Compound	Case	Theory	Remark	¹⁷O C_Q [MHz]
InGaZnO4 in the amorphous phase	O atom (bonded to 1 In, 1 Ga and 2 Zn; 3.36 Å from the defect) at interstitial H (charge -1; as a hydroxyl; nearest metals Zn at 2.2 Å, Zn at 2.3 Å, Ga at 2.4 Å, In at 2.7 Å and In at 3.0 Å)	LAK on r2SCAN geometries	such values missed their lab check; a learned potential made the glass; it may ionize in a larger cell; metals trap two of the electrons, and in HSE06 such forms are almost never as stable as charge +1; includes a lasting rearrangement of the glass; the sign means little, as η is near 1	2.23